Computed values

compound & symmetry & case & method & remark & result \\
\hline
rhombohedral WSiC2 & R3m, no. 160 & - & DFT (PBEsol) & - & density of states within about 0.2 eV of the Fermi level 0.401 states/eV per atom; mean Fermi velocity 3.432 10⁵ m/s; Drude plasma energy (mean over directions) 3.596 eV; Drude plasma energy (in the basal plane) 3.879 eV; Drude plasma energy (along c) 2.949 eV; resistivity times mean free path, ρλ (mean over directions) 15.44 10⁻¹⁶ Ω m² \\
orthorhombic TaSi2 & Fddd, no. 70 & - & DFT-LDA & - & density of states within about 0.2 eV of the Fermi level 0.269 states/eV per atom \\
B2 RuTi & Pm-3m & - & DFT (PBE) & - & density of states within about 0.2 eV of the Fermi level 0.273 states/eV per atom; mean Fermi velocity 6.339 10⁵ m/s; Drude plasma energy (mean over directions) 4.742 eV; resistivity times mean free path, ρλ (mean over directions) 15.38 10⁻¹⁶ Ω m² \\
tetragonal Ni2FeGe & P4/mmm, no. 123 & -1% biaxial strain in the (001) plane & DFT (PBEsol) & not the ground state & density of states within about 0.2 eV of the Fermi level 0.727 states/eV per atom; mean Fermi velocity 2.014 10⁵ m/s; spin polarisation near the Fermi level -65.67 %; largest spin moment on one atom 2.001 μB; energy relative to the unstrained cell 2.182 meV/atom; mean in-plane stress, positive in tension -3.264 GPa \\